crystal, case, method, remark, total electron impact ionisation cross-section at 10 eV [Å²], total electron impact ionisation cross-section at 12 eV [Å²], total electron impact ionisation cross-section at 15 eV [Å²], total electron impact ionisation cross-section at 20 eV [Å²], total electron impact ionisation cross-section at 30 eV [Å²], total electron impact ionisation cross-section at 50 eV [Å²]
gaseous SiCl(NH2), name: amidochlorosilicon, binary-encounter-Bethe (BEB) theory on Hartree-Fock orbitals with an ωB97M-V threshold, not checked against measurements, 0.0961, 0.535, 1.72, 3.80, 6.57, 8.62